DFT results

Rb3ScU2S6 (C2/m)
functional: r²SCAN+rVV10
density of states at the Fermi level: 0.099 per eV per atom

Ca$_{2}$Zn$_{3}$Ga$_{5}$ (Ibam)
functional: r²SCAN
density of states at the Fermi level: 0.27 per eV per atom

hexagonal dicobalt germanide (P6$_{3}$/mmc)
functional: r²SCAN
density of states at the Fermi level: 0.62 per eV per atom

LaIn (Pmma)
functional: r²SCAN
density of states at the Fermi level: 0.36 per eV per atom

SrAlGe (P$\bar{6}$m2)
functional: r²SCAN
density of states at the Fermi level: 0.39 per eV per atom

Sc$_{5}$Si$_{2}$Se$_{2}$ (Cmce)
functional: r²SCAN
density of states at the Fermi level: 0.57 per eV per atom

SrCaInSn (F-43m)
functional: r²SCAN
density of states at the Fermi level: 0.59 per eV per atom

Ti$_{2}$CuGa$_{3}$ (Fmmm)
functional: r²SCAN
density of states at the Fermi level: 0.33 per eV per atom

TaCoRu$_{2}$ (P4/mmm)
functional: r²SCAN
density of states at the Fermi level: 0.92 per eV per atom

HfFePtAl (F$\bar{4}$3m)
functional: r²SCAN
density of states at the Fermi level: 0.34 per eV per atom

Y2Pt (C2/m)
functional: r²SCAN
density of states at the Fermi level: 0.66 per eV per atom

Ti3GaC (P4/mbm)
functional: r²SCAN
density of states at the Fermi level: 0.54 per eV per atom

Pd$_{5}$Pt$_{6}$Ag (Immm)
functional: r²SCAN
density of states at the Fermi level: 1.57 per eV per atom

Sc$_{4}$SiC$_{2}$S (P$\bar{6}$m2)
functional: r²SCAN
density of states at the Fermi level: 0.086 per eV per atom

La2CuIn3 (Pmm2)
functional: r²SCAN
density of states at the Fermi level: 0.59 per eV per atom

ordered Ba$_{0.5}$Sr$_{0.5}$As$_{3}$ (Cm)
functional: r²SCAN+rVV10
density of states at the Fermi level: 0.061 per eV per atom

LaCuAg$_{2}$ (C2/c)
functional: r²SCAN
density of states at the Fermi level: 0.61 per eV per atom

Sc$_{6}$Fe$_{2}$Ag (Immm)
functional: r²SCAN
density of states at the Fermi level: 1.05 per eV per atom

YCu$_{2}$Ge (Cmcm)
functional: r²SCAN
density of states at the Fermi level: 0.46 per eV per atom

MnAl$_{2}$ (Cmcm)
functional: r²SCAN
density of states at the Fermi level: 0.36 per eV per atom

Cu$_{5}$Sn (C2)
functional: r²SCAN
density of states at the Fermi level: 0.28 per eV per atom

YHfB$_{4}$ (P6/mmm)
functional: r²SCAN
density of states at the Fermi level: 0.21 per eV per atom

Ag$_{3}$TeS$_{4}$ (I$\bar{4}$2m)
functional: r²SCAN+rVV10
density of states at the Fermi level: 0.42 per eV per atom

Ba$_{3}$ZrNb$_{5}$O$_{12}$ (P4/nmm)
functional: r²SCAN
density of states at the Fermi level: 0.12 per eV per atom

Hf2Ni2Rh4C (I4/mmm)
functional: r²SCAN
density of states at the Fermi level: 0.024 per eV per atom

ScGaGe$_{2}$ (I4/mmm)
functional: r²SCAN
density of states at the Fermi level: 0.32 per eV per atom

La$_{3}$Sn$_{4}$ (Cmcm)
functional: r²SCAN
density of states at the Fermi level: 0.40 per eV per atom

Cu$_{2}$CrF$_{6}$ (Pnnm)
functional: r²SCAN+U
density of states at the Fermi level: 0.42 per eV per atom

AgCu$_{2}$PdF$_{8}$ (C2/m)
functional: r²SCAN+U
density of states at the Fermi level: 0.24 per eV per atom

Ba$_{3}$Sn$_{8}$Bi (P3m1)
functional: r²SCAN
density of states at the Fermi level: 0.70 per eV per atom

Ba4Sn2Bi5 (P2/m)
functional: r²SCAN+rVV10
density of states at the Fermi level: 0.46 per eV per atom

Y$_{3}$Co$_{2}$Zn$_{9}$ (Immm)
functional: r²SCAN
density of states at the Fermi level: 0.55 per eV per atom